First-principles data

Sr$_{3}$Ge$_{2}$B$_{6}$O$_{16}$ (space group P$\bar{1}$), Al$_\text{Ge}$ defect by r²SCAN with HSE06 band edges (remark: further charges may be stable) => charge-state transition level (1−/0) referenced to the VBM 1.67 eV, charge-state transition level (1−/0) under the CBM 4.94 eV
AgCuAl2Te4 (space group I-4), (102) surface, ending in AgCuAl2Te3 over Te, from the bulk band edges by r²SCAN+rVV10 => CBM depth below vacuum 3.58 eV
cubic lead scandium tantalate (space group Fm$\bar{3}$m), (1 1 0) slab, half a layer of O termination above Pb$_{2}$ScTaO$_{2}$ by DFT-r2SCAN => depth of empty surface states below the conduction band minimum 0.35 eV, tensile surface stress τ averaged over in-plane directions 0.8 N/m
tritin octafluoride (space group P2$_{1}$/c), H$_\text{i}$ defect by DFT-HSE06 => charge-state transition level (1−/1+) referenced to the VBM 2.60 eV, charge-state transition level (1−/1+) under the CBM 1.90 eV